Q: What does HSE give for substitutional nitrogen (N_O) near the interface in an amorphous Al₂O₃-on-In₃GaZn₂O₈ stack, both layers amorphous (z = 2.4 Å into a-In₃GaZn₂O₈ (z = 0 at interface 1), bonding neighbors: 2 Ga, 1 Zn) (remark: one site in one model; the glass itself may hold the carrier; this method missed its lab check)?
A: The transition level above valence band of amorphous In3GaZn2O8 (0/-1) is 2.14 eV, the transition level below conduction band of amorphous In3GaZn2O8 (0/-1) is 0.12 eV, the transition level above valence band of amorphous Al2O3 (0/-1) is 1.98 eV and the transition level below conduction band of amorphous Al2O3 (0/-1) is 3.45 eV.

Q: What does HSE give for W on In's site near the interface of amorphous HfO2 on amorphous In3GaZn2O8 (0.7 Å into the amorphous In3GaZn2O8 from interface 2, at a site bonded to 6 O) (remark: one site in one model; one charge is only metastable; the glass itself may hold the carrier; includes a wider rearrangement of the stack; not converged with the cell's size)?
A: The transition level above valence band of amorphous In3GaZn2O8 (+3/+1) is 3.04 eV, the transition level below conduction band of amorphous In3GaZn2O8 (+3/+1) is -0.78 eV, the transition level above valence band of amorphous HfO2 (+3/+1) is 3.04 eV and the transition level below conduction band of amorphous HfO2 (+3/+1) is 2.52 eV.